Simulation summary

Calculations on Ba3AlAs3 (Cmce, #64) with r2SCAN+rVV10 yield a u_rms(Ba) along a at 298 K of 0.117 angstrom, a Ba rms displacement from equilibrium along b, ⟨u_b²⟩^(1/2), at 298 K of 0.117 angstrom, an rms thermal displacement of Ba atoms parallel to c at 298 K of 0.111 angstrom, a u_rms(Al) along a at 298 K of 0.102 angstrom, an Al rms displacement from equilibrium along b, ⟨u_b²⟩^(1/2), at 298 K of 0.101 angstrom and an rms thermal displacement of Al atoms parallel to c at 298 K of 0.104 angstrom.
Calculations on HoSI (Pmmn, #59) with r2SCAN+rVV10 yield a u_rms(Ho) along a at 298 K of 0.093 angstrom, a Ho rms displacement from equilibrium along b, ⟨u_b²⟩^(1/2), at 298 K of 0.086 angstrom, an rms thermal displacement of Ho atoms parallel to c at 298 K of 0.132 angstrom, a u_rms(S) along a at 298 K of 0.101 angstrom, a S rms displacement from equilibrium along b, ⟨u_b²⟩^(1/2), at 298 K of 0.079 angstrom and an rms thermal displacement of S atoms parallel to c at 298 K of 0.135 angstrom.